Calculated properties

DD-PBE0 predicts that interstitial O2 in a-InGaZnO with In:Ga:Zn = 1:4:1 (remark: a learned potential made the glass; not checked against measurements, and a related check on crystals missed) has a σ[ε(0/-2)] across void-adjacent sites of 0.23 eV, a σ[ε(0/-1)] across void-adjacent sites of 0.35 eV and a σ[ε(-1/-2)] across void-adjacent sites of 0.30 eV.